1. MeSO3H adsorbed on bare Cu(111), coverage 1.14 per nm², intact: rev-vdW-DF2 shortest bond length between an O atom of the adsorbate and an Cu atom of the surface 2.21 angstrom